| Formula | Space group | Method | Result |
|---|---|---|---|
| PtHI | Ama2 | r2SCAN+rVV10 | c-axis electron effective mass 0.67 m_0; electron effective mass along the a axis 1.2 m_0; effective mass of electrons along the crystallographic b axis 3.5 m_0 |
| Ba2MnSe3 | Cmcm | r2SCAN+rVV10 | electron effective mass along the a axis 0.41 m_0; effective mass of electrons along the crystallographic b axis 0.70 m_0; c-axis electron effective mass 0.74 m_0 |
| La2GdSbO7 | Imma | r2SCAN | c-axis electron effective mass 0.52 m_0; effective mass of electrons along the crystallographic b axis 0.53 m_0; electron effective mass along the a axis 0.65 m_0 |
| K2Pt(CO3)2 | C2/m | r2SCAN | effective mass of electrons along the crystallographic b axis 0.33 m_0; c-axis electron effective mass 2.9 m_0 |